Simulation summary

[r²SCAN ΔSCF] non-crystalline InGaZnO4, O atom (of a hydroxyl; neighbours Ga at 2.01 Å (which has 5 O), Zn at 2.01 Å (4 O), Zn at 2.10 Å (5 O); H at 0.971 Å; 0.97 Å from the defect) at interstitial H (charge +1; as a hydroxyl; nearest metals Ga at 2.4 Å, Zn at 2.4 Å, Zn at 2.5 Å, Zn at 2.8 Å and Ga at 2.9 Å) (remark: a learned potential made the glass; without the cell's charged background, about 0.2 eV higher per unit of positive charge): core-level O 1s binding-energy shift (relative to its element's mean in the defect-free film) = 1.50 eV